Calculated properties

Q: What does rev-vdW-DF2 give for atomic B adsorbed on Si-terminated CoSi2(111)?
A: The smallest bond length between B of the adsorbate and Si of the surface is 1.97 Å and the smallest bond length between B of the adsorbate and Co of the surface is 2.19 Å.